Calculated properties

Ag$_4$Al$_4$S$_5$O$_3$ (P1, #1) / LDA / electron effective mass 0.25 m_e
GaNbO$_4$ (C2/m, #12), +1.5% biaxial strain in the (001) plane / DD-PBE0 / calculated band gap 5.71 eV
Mg3Pt2Au (P4/mmm), -0.75% biaxial strain in the (110) plane / AM05 / volume 15.8 Å³/atom
V$_2$AlC MAX phase, +4.5% uniaxial strain along [1-100], other dimensions held / r2SCAN / mean distance to the nearest neighbour 2.203 Å / shortest distance from C to its first shell of neighbours 2.017 Å / longest distance from C to its first shell of neighbours 2.057 Å
K$_2$NaSb (F$\bar{4}$3m, #216) / LDA / volume 30.5 Å³/atom
Ti$_3$CuN$_2$ (P6$_3$/mmc, #194), on the lattice of Ti3ZnN2 / r2SCAN / density of states within about 0.4 eV of the Fermi level 0.607 states/eV per atom
B2NP (P-4m2), at 4 GPa / LDA / calculated smallest direct gap 0.452 eV
Cu$_2$ZnGeSe$_3$Te (Cm, #8), on the lattice of Cu2CdGeSe3Te / PBEsol / density of states within about 0.2 eV of the Fermi level 0.097 states/eV per atom
Si3GeSn2 (P3m1), -0.75% biaxial strain in the (0001) plane / PBEsol / volume 24.8 Å³/atom
AlIn$_3$P$_2$Sb$_2$ (Cm, #8) / r²SCAN+SOC / hole mass (harmonic mean over directions) 0.113 m_e / energy of mixing from Al2PSb and In2PSb in the Cm structure 6.236 meV/atom
NbAl (Cmmm) / PET-OMAD-S (machine-learned potential) / formation energy -0.27 eV/atom
KPbSb (P6$_3$mc, #186) / LDA (remark: doubtful: the gap is so narrow that the bands may be inverted) / electron effective mass 0.22 m_e